{"compound": "Au3Ag7In2", "space_group": "P3m1", "system": "neutral point defect V_In (next to 6 Ag and 6 In), pure-element reservoirs, 48-atom supercell", "method": "hybrid DFT (HSE06)", "remark": "doubtful: it includes the strain energy of another functional's geometry", "formation energy [eV]": -0.24}
{"compound": "CsRbPdSe2", "space_group": "Imm2", "system": "neutral point defect O_i, pure-element reservoirs, 35-atom supercell", "method": "AM05", "remark": "doubtful: it includes the strain energy of another functional's geometry", "formation energy [eV]": -0.87}
{"compound": "CuAlGe", "space_group": "F-43m", "system": "neutral point defect Cu_Ge, pure-element reservoirs, 24-atom supercell", "method": "DFT-PBEsol", "formation energy [eV]": 0.25}
{"compound": "AuCu2GaTe4", "space_group": "I-42m", "system": "neutral point defect Ga_i, pure-element reservoirs, 32-atom supercell", "method": "hybrid DFT (HSE06)", "remark": "doubtful: it includes the strain energy of another functional's geometry", "formation energy [eV]": -0.85}
{"compound": "Ba2Pd3AuSn4", "space_group": "P-4m2", "system": "neutral point defect B_i, pure-element reservoirs, 30-atom supercell", "method": "DFT-PBEsol", "formation energy [eV]": 2.30}
{"compound": "Nb6Mn5Ru", "space_group": "Immm", "system": "neutral Nb vacancy (next to 7 Mn, 6 Nb and 1 Ru), 24-atom cell, from the pure elements", "method": "MACE-MPA-0 (machine-learned potential)", "formation energy [eV]": 3.03}
{"compound": "Ca3Ni4Si4", "space_group": "I-43m", "system": "neutral point defect V_Ca, pure-element reservoirs, 33-atom supercell", "method": "optB86b-vdW", "remark": "doubtful: it includes the strain energy of another functional's geometry", "formation energy [eV]": 2.41}
{"compound": "Hf3Co2Ni4Si6", "space_group": "C2/m", "system": "neutral point defect V_Si (site 3 of 3), pure-element reservoirs, 45-atom supercell", "method": "DFT (r2SCAN)", "formation energy [eV]": 2.93}
{"compound": "GaAl4Sb5", "space_group": "I-4", "system": "neutral point defect Ga_Al, pure-element reservoirs, 30-atom supercell", "method": "DFT-PBEsol", "formation energy [eV]": 0.00}
{"compound": "Ti3NbGe8", "space_group": "C222", "system": "neutral point defect Ge_Ti (site 1 of 2), pure-element reservoirs, 24-atom supercell", "method": "PET-OMAD-S (machine-learned potential)", "formation energy [eV]": 3.86}
{"compound": "LaRh3Ga2", "space_group": "P6/mmm", "system": "neutral La vacancy, 36-atom cell, from the pure elements", "method": "DFT (r2SCAN)", "formation energy [eV]": 3.92}
{"compound": "Li2HgSiSe4", "space_group": "I-42m", "system": "neutral point defect V_Li, pure-element reservoirs, 32-atom supercell", "method": "DFT-PBEsol", "formation energy [eV]": 2.98}